We ran MACE-MPA-0 (machine-learned potential) on Ta$_3$WGe$_3$ (space group R3m) and found that its volume is 17.0 Å^3/atom.

When Nb$_2$V$_3$Pt (space group Cmmm) is calculated with r2SCAN meta-GGA, the mass density is 9.809 g/cm³, the average nearest-neighbor distance is 2.667 Å, the unit cell dimension a is 4.383 Å, the lattice constant b is 12.96 Å, the unit-cell parameter c is 3.180 Å and the average distance from the V site to its first coordination shell is 2.833 Å.

We ran GGA-PBEsol on CoPdCu (space group Imm2) and found that its volume is 12.3 Å^3/atom.

When TiPtS$_4$ (space group I4$_1$md) is calculated with r2SCAN meta-GGA, the volume is 19.1 Å^3/atom.

We ran SCAN+rVV10 on CsSrSb (space group P63/mmc) and found that its volume is 38.8 Å^3/atom.

We ran r2SCAN meta-GGA on Ba$_4$As$_2$S (space group Fd$\bar{3}$m) and found that its volume is 44.2 Å^3/atom.

When NaAgTlAlS4 (space group I-4) (on the lattice of CuAgTlAlS4) is calculated with WC, the effective mass of electrons is 0.28 m_e.

We ran SevenNet-l3i5 (machine-learned potential) on SmLuSi (space group I4/mmm) and found that its elastic stiffness coefficient c$_{44}$ is 18.67 GPa, its ν$_{VRH}$ is 0.345, its polycrystalline longitudinal elastic wave velocity v$_l$ is 3.654 km/s, its S-wave velocity of the polycrystalline material is 1.775 km/s and its θ$_D$ from the mean sound velocity is 201.5 K.

When CsInMo2O8 (space group P-3m1) (+1.2% uniaxial strain along [11-20]) is calculated with r2SCAN meta-GGA, the volume is 20.3 Å^3/atom.

We ran mTASK on Zr$_2$TiPd$_2$Ni$_2$As$_4$ (space group Pm) (biaxially strained by +3% in the (001) plane) and found that its spectral reflectance at 589 nm is 50.23 %, its refractive index at 589 nm is 3.516, its Im(ñ) at 589 nm is 2.804, its refractive index at 193 nm is 1.873 and its Im(ñ) at 193 nm is 1.920.

When Mg$_2$Pt$_3$Si (space group R$\bar{3}$m) (at the lattice parameters of Mg$_2$Ni$_3$Si) is calculated with r2SCAN meta-GGA, the calculated band-gap energy is 0.00 eV.

When Nb2MoNi (space group Fm-3m) (on the lattice of Nb2MoRu) is calculated with SOGGA11, the average DOS within approximately ±0.2 eV of the Fermi level is 1.220 states/eV per atom, the average electron speed at the Fermi level is 3.156 10⁵ m/s, the G$_{Hill}$ is 45.96 GPa, the polycrystalline Young's modulus (Hill) is 126.4 GPa, the elastic stiffness coefficient c$_{11}$ is 220.3 GPa and the elastic stiffness coefficient c$_{12}$ is 144.0 GPa.